DFT results

crystal & space group & theory & remark & result \\
\hline
K3Pb2S6Zr & C2/m, monoclinic & r2SCAN+rVV10 & - & heat of formation -1.28 eV per atom \\
Co2Si7U3 & Cmmm, orthorhombic & r2SCAN meta-GGA & - & 3p-projected electron count per Si site in the occupied bands 2.5; EF-referenced center of mass of the occupied Si 3p partial DOS -3.67 eV \\
Bi2CaMg & P4/nmm, tetragonal & r2SCAN+rVV10 & - & heat of formation -0.64 eV per atom \\
Au2Sn3Sr3 & Cmcm, orthorhombic & r2SCAN meta-GGA & - & mean Sr Bader volume 20.5 Å^3; mean Au Bader volume 31.8 Å^3; mean Sn Bader volume 34.0 Å^3 \\
AsFr2NaO4 & P2_1/m, monoclinic & HSE06 hybrid DFT & - & calculated minimum direct band gap 5.09 eV; calculated electronic band gap Eg with SOC included 5.05 eV; calculated min. direct gap (incl. SOC) 5.05 eV \\
NO4Y & Aem2, orthorhombic & r2SCAN+rVV10 & - & hole DOS mass mdh 5.0 mₑ; effective valence band density of states (300 K) 2.8e+20 cm^-3; energy offset between the first and second valence bands 0.14 eV \\
Cl6Mn2Sr & P-31m, trigonal & r2SCAN+U+rVV10 & - & electron effective mass for density of states calculations 13 mₑ; effective density of states in the conduction band at 300 K 1.1e+21 cm^-3; energy difference from the first conduction band to the next with the same spin 0.00 eV; hole effective mass mp* 3.8 mₑ; hole DOS mass mdh 6.3 mₑ; effective valence band density of states (300 K) 3.9e+20 cm^-3 \\
TlTaBr6 & C2/c & r2SCAN+rVV10 & - & energy offset between the first and second valence bands 0.10 eV \\
Ca3EuMn2O8 & P4mm, tetragonal & r2SCAN+U & - & magnetic moment 0.02 μ_B/atom \\
Se3SnTe & P6_3mc, hexagonal & r2SCAN+rVV10 & - & zz component of the Sn electric-field-gradient tensor in its principal axis system -6.50 ×10²¹ V/m²; quadrupole asymmetry parameter for tin 0.00 \\
CdI6In4 & P4/mnc, tetragonal & r2SCAN+rVV10 & - & mean net atomic charge of Cd from Bader analysis 0.86 e; mean net atomic charge of In from Bader analysis 0.64 e; mean net atomic charge of I from Bader analysis -0.57 e \\
BiSnY & Cmcm, orthorhombic & r2SCAN+rVV10 & - & density of states at the Fermi level 0.33 per eV per atom \\
Fe6PtRh & P4/mmm, tetragonal & r2SCAN meta-GGA & - & saturation magnetic polarisation Js 2.17 T; electron spin polarisation at εF -42 % \\
Br6CdMn2 & C2/m, monoclinic & r2SCAN+U+rVV10 shifted to the HSE06 gap & - & energy at which direct absorption first reaches 1 per micrometre 4.68 eV; calculated absorption edge offset above Eg 0.65 eV; energy at which direct absorption first reaches 10 per micrometre 5.21 eV; direct absorption coefficient at 589 nm 0.00 per μm; ideal solar conversion efficiency of a 0.5 micron thick PV cell without phonon-assisted absorption 0.0 % \\
Cd3Cl8Sn & R-3m, rhombohedral & r2SCAN+rVV10 & - & electron effective mass m* 0.47 mₑ \\
Al4HfY & F-43m, cubic & r2SCAN meta-GGA & - & colour parameter L* 83; CIE 1976 a* coordinate -2; CIELAB b* (+ yellow, − blue) 3; metric chroma C*ab 3 \\
Au2ScY & P4/mmm, tetragonal & r2SCAN meta-GGA & - & 4d-projected electron count per Y site in the occupied bands 2.2; EF-referenced center of mass of the occupied Y 4d partial DOS -2.51 eV; 3d-projected electron count per Sc site in the occupied bands 1.9; EF-referenced center of mass of the occupied Sc 3d partial DOS -2.44 eV; 5d-projected electron count per Au site in the occupied bands 9.6; EF-referenced center of mass of the occupied Au 5d partial DOS -5.10 eV \\
AuCaPdSr & Amm2, orthorhombic & r2SCAN meta-GGA & - & bulk elastic modulus 48 GPa \\
Cl8Co2Rh & C2/m, monoclinic & r2SCAN+U+rVV10 & - & magnetic moment 0.00 μ_B/atom \\
HfZrCo & Fmmm & r2SCAN meta-GGA & - & 5d-projected electron count per Hf site in the occupied bands 3.1; EF-referenced center of mass of the occupied Hf 5d partial DOS -1.86 eV; 4d-projected electron count per Zr site in the occupied bands 3.1; EF-referenced center of mass of the occupied Zr 4d partial DOS -1.82 eV; 3d-projected electron count per Co site in the occupied bands 7.8; EF-referenced center of mass of the occupied Co 3d partial DOS -2.15 eV \\
C14H9IN4O2 & P-1, triclinic & r2SCAN+rVV10 & - & mean net atomic charge of C from Bader analysis 0.09 e; mean net atomic charge of H from Bader analysis 0.10 e; mean net atomic charge of O from Bader analysis -0.50 e; mean net atomic charge of N from Bader analysis -0.32 e; mean net atomic charge of I from Bader analysis 0.15 e \\
BiTi5 & Cmmm, orthorhombic & r2SCAN meta-GGA & metallic, and in good metals electrons carry most of the heat & B/G 2.25; speed of sound (longitudinal) 4.91 km/s; shear wave velocity 2.59 km/s; mean sound speed 2.90 km/s; Debye temp. 326 K; minimum lattice contribution to the thermal conductivity 0.80 W/m-K \\
AsCrZr & P-62m, hexagonal & r2SCAN meta-GGA & - & zz component of the Zr electric-field-gradient tensor in its principal axis system -4.28 ×10²¹ V/m²; quadrupole asymmetry parameter for zirconium 0.15; magnitude of CQ(Zr) 18.2 MHz; Zr NQR frequency ν_NQR (highest line) 5.44 MHz; zz component of the Cr electric-field-gradient tensor in its principal axis system 1.07 ×10²¹ V/m²; quadrupole asymmetry parameter for chromium 0.22 \\
K2Pt(H2O2)(CN)4 & C2/c, monoclinic & r2SCAN meta-GGA & - & band-gap shift per unit pressure -426 meV/GPa; calculated bandgap volume deformation potential αV 7.02 eV; calculated logarithmic volume derivative of the minimum direct bandgap 7.02 eV; bulk modulus under hydrostatic loading 16.5 GPa \\
As4Ni2Pd2TiZr2 & Pm, monoclinic & r2SCAN meta-GGA & - & 4d-projected electron count per Zr site in the occupied bands 3.1; EF-referenced center of mass of the occupied Zr 4d partial DOS -2.93 eV; 3d-projected electron count per Ti site in the occupied bands 2.9; EF-referenced center of mass of the occupied Ti 3d partial DOS -2.30 eV; 3d-projected electron count per Ni site in the occupied bands 8.9; EF-referenced center of mass of the occupied Ni 3d partial DOS -2.23 eV \\
Au3Ba2Pd & Pmm2, orthorhombic & r2SCAN meta-GGA & - & plasma energy 3.47 eV; root mean square (RMS) electron velocity on the Fermi surface 6.29 ×10⁵ m/s; ρ·λ 27.1 ×10⁻¹⁶ Ω m²; minimum plasma frequency 2.88 eV; maximum plasma energy ħω_p 4.10 eV; ρ0λ along the best axis 18.9 ×10⁻¹⁶ Ω m² \\
CaOSrTe & P4/nmm, tetragonal & r2SCAN meta-GGA & - & shear modulus of elasticity 21.9 GPa; E 57.5 GPa; Poisson's ratio σ 0.31; ρ 4.50 g/cm3; bulk modulus under hydrostatic loading 49.8 GPa; A^U 8.4 \\
B2Ni6P & Immm, orthorhombic & r2SCAN meta-GGA & - & density of states at the Fermi level 0.47 per eV per atom \\
C10H20Cl2N4Pd & P2_1/c, monoclinic & r2SCAN+rVV10 & - & mean N Bader volume 11.8 Å^3; mean H Bader volume 6.3 Å^3; mean Pd Bader volume 18.2 Å^3; mean C Bader volume 8.1 Å^3; mean Cl Bader volume 29.9 Å^3 \\
CaSn2Y & Pmc2_1, orthorhombic & r2SCAN meta-GGA & - & shear modulus of elasticity 33.9 GPa; E 84.5 GPa; Poisson's ratio σ 0.25; ρ 5.31 g/cm3; bulk modulus under hydrostatic loading 55.3 GPa; A^U 0.27 \\
CoCsF6 & C2/m, monoclinic & r2SCAN+U & - & energy above the ground-state hull 0.0 meV per atom; ρ 3.68 g/cm3 \\
AuCa2Y & P4mm, tetragonal & r2SCAN meta-GGA & - & 4d-projected electron count per Y site in the occupied bands 2.3; EF-referenced center of mass of the occupied Y 4d partial DOS -1.71 eV; 5d-projected electron count per Au site in the occupied bands 9.7; EF-referenced center of mass of the occupied Au 5d partial DOS -4.97 eV \\